DFT results

crystal  system  functional  remark  min E_seg vs. substitutional solute in bulk Ir (E_seg < 0: segregation favored) [eV]
Ti at the Σ9 (114)[1-10] symmetric tilt grain boundary in fcc Ir  one solute atom per 1.25 nm²  DFT (PBEsol)  the same calculation in r2SCAN missed its lab check  -0.44